DFT results

Crystal & Symmetry & Theory & Remark & Electron effective mass [electron masses] \\
\hline
Pb6MoW3O18 & #146 & r²SCAN & doubtful & 3.34 \\